Simulation summary

In₂ZnPd₂ (P4/mbm) was studied in DFT (r2SCAN), where its atomic volume equals 18 Å3/atom. the full-Heusler AuBa₂Sb(110) surface (5.7 Å film) was studied in DFT (r2SCAN), where its specific surface energy equals 0.5 J m⁻².